| Crystal | Case | Theory | Remark | Transition-state energy (relative to the separated reactants) [eV] | Activation barrier (from the adsorbed state) [eV] |
|---|---|---|---|---|---|
| a-SiO₂ with a surface OH coverage of 4.1 per nm² | reaction [C11H19O2]* + Ru(EtCp)2 → EtCp* + [C11H19O2]Ru(EtCp)* (Ru(EtCp)2 = bis(ethylcyclopentadienyl)ruthenium) at a full inhibitor layer of 2,2,6,6-tetramethyl-3,5-heptanedione (enol) (bound by Hthd + OH* → C11H19O2* + H2O; 1.4 per nm²), less one molecule per cell,, surface cell area 1.45 nm² | ωB97M-V//r2SCAN+rVV10 | not checked against measurements; from a constrained structure, not a true saddle; one patch of a glass that a learned potential made; the slab has a lower form | 5.40 | 6.50 |